DFT results

| Compound | Symmetry | Method | Result |
|---|---|---|---|
| hexagonal TaRu₃ | P6̄m2, hexagonal | r²SCAN | mean atoms-in-molecules (AIM) basin volume for Ta 14.4 Å^3; mean atoms-in-molecules (AIM) basin volume for Ru 14.7 Å^3 |
| tetragonal Zr₂Fe₂Rh₂GaAl | P4̄m2, tetragonal | r²SCAN | E_form -0.57 eV per atom |